formula	system	functional	remark	Hf 4f7/2 core ionization energy (relative to the vacuum level of the surface with no adsorbate, calibrated using one experimental peak) [eV]
a-HfO2 functionalized with OH at 6.7 groups/nm²	surface Hf atom (bonded to 6 O, and to Cl of the adsorbate; 3.1 Å below the adsorbate-free surface's top heavy atom) beside intact adsorbed GeCl4, surface coverage 0.84 nm⁻²	PBEsol ΔSCF on r2SCAN+rVV10 geometries	its lab check passed, but had no case like this; one small patch, and a learned potential made the glass; its calibration, in a metal, may not carry over; at best metastable, as a reacted form is lower; less sure for a transition metal in a compound	20.69